Calculated properties

Within r²SCAN+rVV10, an F atom (bonded to Si, and to Zr of the surface; F-Si 1.80 Å, F-surface Zr 2.22 Å) of intact adsorbed SiF4 on bare ($\bar{1}$11) surface of monoclinic ZrO$_2$ (θ = 0.75 nm⁻²) (remark: at best metastable, as a reacted form is lower) is found to have a height relative to the topmost heavy atom of the surface before adsorption of 1.2 Å. Within r²SCAN+rVV10, an O atom (bonded to C; O-C 1.14 Å; one of 2 alike) of intact adsorbed Cr(CO)6 on hydroxylated monoclinic HfO$_2$ ($\bar{1}$11) facet with 2.3 terminal OH and 2.3 μ-OH groups per nm² (θ = 0.76 nm⁻²) (remark: a bond of the surface opens) is found to have a height relative to the topmost heavy atom of the surface before adsorption of 4.0 Å. A C atom (bonded to O and W, and to 3 W of the surface; C-O 1.38 Å, C-W 2.59 Å, C-surface W 2.02 to 2.29 Å; one of 2 alike) of intact adsorbed W(CO)6 on pristine tungsten (110) substrate (θ = 0.88 nm⁻²) was studied in r²SCAN+rVV10 (remark: partly dissociated, with a bond stretched by over 18%; at best metastable, as a reacted form is lower), where its height relative to the topmost heavy atom of the surface before adsorption equals 1.3 Å.